Computed values

the reaction CHC* + O* → C2* + OH* on Rh(100); rev-vdW-DF2; C-H distance in the transition state (breaking bond) 1.35 Å; H-O distance in the transition state (forming bond) 1.28 Å; magnitude of the transition state's imaginary frequency (rigid slab) 1471 cm-1; net Bader charge on the adsorbate in the transition state -1.12 e; zero-point correction to the forward barrier -0.10 eV
(CH$_3$)$_3$CNH$_2$* → CH$_3$C(CH$_2$)(CH$_3$)NH$_2$* + H* on Ru(0001) precovered with 9.8 O/nm², in-plane cell area 1.02 nm²; rev-vdW-DF2; C-H distance in the transition state (breaking bond) 1.65 Å; magnitude of the transition state's imaginary frequency (rigid slab) 765 cm-1; net Bader charge on the adsorbate in the transition state 0.12 e; zero-point correction to the forward barrier -0.17 eV